transition-state theory on rev-vdW-DF2//r²SCAN+rVV10 run on pristine Ru(0001), reaction [C6H12BO2]* + Ru(EtCp)2 → EtCp* + [C6H12BO2]Ru(EtCp)* (Ru(EtCp)2 = bis(ethylcyclopentadienyl)ruthenium) at a full inhibitor layer of pinacolborane (bound by HBpin → BC6H12O2* + ½ H2; 2.5 per nm²), 1.57 nm² surface unit cell, gas-phase pressure of 10 Pa (remark: not checked against measurements; from a constrained structure, not a true saddle; with estimated vibrations) finished: log10 of the rate constant from the adsorbed state in s⁻¹ at 250 °C = -46.5
transition-state theory on rev-vdW-DF2//r²SCAN+rVV10 run on dimerized Si(100)-(2×1) surface saturated with one H atom per dimer atom, reaction Si-H* + MoO2(acac)2 → Si-MoO2(acac)* + Hacac (MoO2(acac)2 = bis(acetylacetonato)dioxomolybdenum), 2.36 nm² surface unit cell, gas-phase pressure of 10 Pa (remark: this method missed its lab check on sticking probabilities; with estimated vibrations) finished: log10 of the rate constant from the adsorbed state in s⁻¹ at 250 °C = -7.7
transition-state theory on HSE06-D3(BJ)//r²SCAN+rVV10 run on amorphous HfO2 with 6.7 OH/nm², reaction O-H* + Hf(NMe2)4 → O-Hf(NMe2)3* + HNMe2 (Hf(NMe2)4 = tetrakis(dimethylamido)hafnium) at a full inhibitor layer of benzoic acid (bound by PhCOOH + OH* → C7H5O2* + H2O; 5.0 per nm²), 1.19 nm² surface unit cell, gas-phase pressure of 10 Pa (remark: not checked against measurements; from a constrained structure, not a true saddle; one patch of a glass that a learned potential made; with estimated vibrations) finished: log10 of the rate constant from the adsorbed state in s⁻¹ at 250 °C = -79.3
transition-state theory on rev-vdW-DF2//r²SCAN+rVV10 run on bare Cu(111), reaction Hf(MeCp)2Me2 → Hf(MeCp)Me2* + MeCp* (Hf(MeCp)2Me2 = dimethylbis(methylcyclopentadienyl)hafnium), 1.48 nm² cell, gas at 10 Pa (remark: this method missed its lab check on sticking probabilities; the saddle may be that of another motion; with estimated vibrations) finished: log10 of the rate constant from the adsorbed state in s⁻¹ at 250 °C = -2.9
transition-state theory on optB88-vdW//r²SCAN+rVV10 run on wurtzite-type CoO(0001) surface with a bridging OH coverage of 5.7 nm⁻² (model of the native oxide of Co), reaction Ru(tmm)(CO)3 → Ru(tmm)(CO)2* + CO (Ru(tmm)(CO)3 = tricarbonyl(trimethylenemethane)ruthenium) at a full inhibitor layer of aniline (bound by aniline + OH* → C6H6N* + H2O; 3.6 per nm²), 1.40 nm² surface unit cell, gas-phase pressure of 10 Pa (remark: not checked against measurements; from a constrained structure, not a true saddle; this method nearly closes the oxide's gap; with estimated vibrations) finished: log10 of the rate constant from the adsorbed state in s⁻¹ at 250 °C = -8.5
transition-state theory on optB88-vdW//r²SCAN+rVV10 run on bare TiN(100), reaction Ru(cymene)(chd) → Ru(cymene)* + chd* (Ru(cymene)(chd) = (1,3-cyclohexadiene)(p-cymene)ruthenium) at a full inhibitor layer of aniline (bound by aniline → C6H6N* + ½ H2; 4.5 per nm²), less one molecule per cell,, 1.78 nm² cell, gas at 10 Pa (remark: not checked against measurements; a structure isn't fully relaxed; from a constrained structure, not a true saddle; its electronic state is in doubt; the inhibitors move aside, over an unknown barrier; with estimated vibrations) finished: log10 of the rate constant from the adsorbed state in s⁻¹ at 250 °C = -41.4
transition-state theory on optB88-vdW//r²SCAN+rVV10 run on bare W(110), reaction [C6H12BO2]* + MoCl5 → Cl* + [C6H12BO2]MoCl4* at a full inhibitor layer of pinacolborane (bound by HBpin → BC6H12O2* + ½ H2; 2.7 per nm²), 1.48 nm² cell, gas at 10 Pa (remark: not checked against measurements; each molecule is taken to wait as the bound ion; from a constrained structure, not a true saddle; the adsorbed precursor is ionized, so this holds only at about one per cell; the top may be a constrained point on the way into the layer; the top may be too high; with estimated vibrations) finished: log10 of the rate constant from the adsorbed state in s⁻¹ at 400 °C = -6.0
transition-state theory on rev-vdW-DF2//r²SCAN+rVV10 run on pristine Co(0001), reaction CoCp(CO)2 → Co(CO)2* + C5H5* (CoCp(CO)2 = dicarbonyl(cyclopentadienyl)cobalt) at a full inhibitor layer of aniline (bound by aniline → C6H6N* + ½ H2; 2.0 per nm²), less one molecule per cell,, 1.47 nm² surface unit cell, gas-phase pressure of 10 Pa (remark: not checked against measurements; from a constrained structure, not a true saddle; other bonds change too; with estimated vibrations) finished: log10 of the rate constant from the adsorbed state in s⁻¹ at 250 °C = -0.2